{"compound": "Ge8S3Se5", "space_group": "#1", "system": "v_S^{0} defect (site 1 of 2), 32-atom cell, from the pure elements", "method": "DFT-r2SCAN", "remark": "doubtful: it includes the strain energy of another functional's geometry", "E_form [eV]": 2.42}